(1 1 0)-oriented YIrGe surface in Pnma, orthorhombic, 7.2 Å thick film by r²SCAN => near-Fermi-level density of states (DOS, window half-width ≈ 0.2 eV) 0.535 states/eV per atom
(10-10)-oriented Cs<sub>2</sub>BiF<sub>6</sub> surface in P-3m1, trigonal, 22.4 Å thick film by r2SCAN+SOC (remark: doubtful: the average over energy may be far from the value at the Fermi level itself, and can even change the other way) => near-Fermi-level density of states (DOS, window half-width ≈ 0.2 eV) 0.566 states/eV per atom
YAu, (100) surface slab, ~11 Å thick, outermost Au replaced by Co by r²SCAN => near-Fermi-level density of states (DOS, window half-width ≈ 0.2 eV) 0.675 states/eV per atom, spin polarization near the Fermi level -4.26 %, largest local magnetic moment (spin contribution) 1.559 Bohr magnetons
PdAu2 in R-3m, (10-11) surface, 6.1 Å film by HSE06 => near-Fermi-level density of states (DOS, window half-width ≈ 0.2 eV) 0.364 states/eV per atom
(0 0 1)-oriented W<sub>2</sub>P<sub>3</sub> surface in C2/m, monoclinic, 7.6 Å thick film by r2SCAN+D3(BJ)-ATM+SOC => near-Fermi-level density of states (DOS, window half-width ≈ 0.2 eV) 0.526 states/eV per atom
(1 0 0)-oriented Sc<sub>4</sub>TiO<sub>4</sub>Se<sub>4</sub> surface in C2/m, monoclinic, 13.1 Å thick film by vdW-DF-C09 => near-Fermi-level density of states (DOS, window half-width ≈ 0.2 eV) 0.154 states/eV per atom
HP-LaPdSn by PBEsol => near-Fermi-level density of states (DOS, window half-width ≈ 0.2 eV) 0.310 states/eV per atom
Ir3Si2 in P-3m1, (11-20) surface, 4.0 Å film by HSE12 => near-Fermi-level density of states (DOS, window half-width ≈ 0.2 eV) 0.312 states/eV per atom